{"formula": "MgZn2Te3(110) surface", "sg": "No. 20", "case": "film 17.7 angstroms in thickness", "xc": "HISS", "remark": "doubtful: it includes the strain energy of another functional's geometry", "surface energy [J/m2]": 0.48}
{"formula": "Sc2InN(10-10) surface", "sg": "No. 194", "case": "film 14.0 angstroms in thickness", "xc": "DFT (PBEsol)", "surface energy [J/m2]": 1.79}
{"formula": "V7Mo2(100) surface", "sg": "No. 12", "case": "film 9.0 angstroms in thickness", "xc": "r2SCAN meta-GGA", "surface energy [J/m2]": 3.05}
{"formula": "Na2CrF4(010) surface", "sg": "No. 14", "case": "film 9.4 angstroms in thickness", "xc": "vdW-DF-C09", "remark": "doubtful: it includes the strain energy of another functional's geometry", "surface energy [J/m2]": 0.60}
{"formula": "Mn3Ni(10-10) surface", "sg": "No. 194", "case": "film 12.8 angstroms in thickness", "xc": "vdW-DF2", "remark": "doubtful: it includes the strain energy of another functional's geometry", "surface energy [J/m2]": 2.07}
{"formula": "Fe2CoPd3(110) surface", "sg": "No. 123", "case": "film 7.5 angstroms in thickness", "xc": "EAM (force field)", "surface energy [J/m2]": 1.73}
{"formula": "SrNbO3", "sg": "I4/mcm", "case": "(100) surface, 11.3 Å film", "xc": "r2SCAN meta-GGA", "surface energy [J/m2]": 1.45}
{"formula": "Sc5ZrSb6(010) surface", "sg": "No. 12", "case": "film 18.4 angstroms in thickness", "xc": "DFT-LDA", "remark": "doubtful: it includes the strain energy of another functional's geometry", "surface energy [J/m2]": 1.28}
{"formula": "CaPdCuGa(11-20) surface", "sg": "No. 160", "case": "film 8.6 angstroms in thickness", "xc": "HSE06 hybrid DFT", "remark": "doubtful: it includes the strain energy of another functional's geometry", "surface energy [J/m2]": 1.06}
{"formula": "IrCoNiAl3(010) surface", "sg": "No. 38", "case": "film 6.2 angstroms in thickness", "xc": "HSE06 hybrid DFT", "remark": "doubtful: it includes the strain energy of another functional's geometry", "surface energy [J/m2]": 1.93}
{"formula": "PtPd2Cu(110) surface", "sg": "No. 63", "case": "film 10.8 angstroms in thickness", "xc": "EAM (force field)", "surface energy [J/m2]": 2.47}
{"formula": "BaSnF6 (barium hexafluorostannate)", "sg": "No. 225", "case": "(001) face, film 9.1 angstroms in thickness", "xc": "r2SCAN meta-GGA", "surface energy [J/m2]": 0.25}
{"formula": "Mg3Y3Pd2Au(10-10) surface", "sg": "No. 189", "case": "film 19.3 angstroms in thickness", "xc": "r2SCAN meta-GGA", "surface energy [J/m2]": 1.21}
{"formula": "Y6MnSn2(10-10) surface", "sg": "No. 189", "case": "film 20.9 angstroms in thickness", "xc": "HISS", "remark": "doubtful: it includes the strain energy of another functional's geometry", "surface energy [J/m2]": 1.09}
{"formula": "CuAlSSe", "sg": "Cc", "case": "(010) surface, 15.3 Å film", "xc": "MS2", "remark": "doubtful: it includes the strain energy of another functional's geometry", "surface energy [J/m2]": 0.52}
{"formula": "YInSe3", "sg": "R3c", "case": "(11-20) surface, 10.6 Å film", "xc": "DFT (PBEsol)", "surface energy [J/m2]": 0.49}
{"formula": "Ir3Pt", "sg": "P4/mmm", "case": "(110) surface, 5.8 Å film", "xc": "SG4", "remark": "doubtful: it includes the strain energy of another functional's geometry", "surface energy [J/m2]": 3.07}
{"formula": "CaLaCuGa", "sg": "F-43m", "case": "(110) surface, 10.2 Å film", "xc": "HSE06 hybrid DFT", "remark": "doubtful: it includes the strain energy of another functional's geometry", "surface energy [J/m2]": 0.78}
{"formula": "MnNiSn(110) surface", "sg": "No. 216", "case": "film 10.2 angstroms in thickness", "xc": "DFT (PBEsol)", "surface energy [J/m2]": 1.55}
{"formula": "LuAlSi", "sg": "Cmcm", "case": "(110) surface, 14.7 Å film", "xc": "r2SCAN meta-GGA", "surface energy [J/m2]": 1.57}
{"formula": "ZnAl3(010) surface", "sg": "No. 12", "case": "film 5.6 angstroms in thickness", "xc": "PET-OMat-S (machine-learned potential)", "surface energy [J/m2]": 0.84}
{"formula": "V3Se4", "sg": "C2/m", "case": "(110) surface, 12.8 Å film", "xc": "PET-OMat-S (machine-learned potential)", "remark": "not the ground state", "surface energy [J/m2]": 0.67}
{"formula": "SrFeO6I(11-20) surface", "sg": "No. 149", "case": "film 7.8 angstroms in thickness", "xc": "r2SCAN+rVV10", "remark": "not the ground state; doubtful: it includes the strain energy of another functional's geometry", "surface energy [J/m2]": 1.10}
{"formula": "LaYAgZn(110) surface", "sg": "No. 216", "case": "film 10.3 angstroms in thickness", "xc": "HSEsol", "remark": "doubtful: it includes the strain energy of another functional's geometry", "surface energy [J/m2]": 1.00}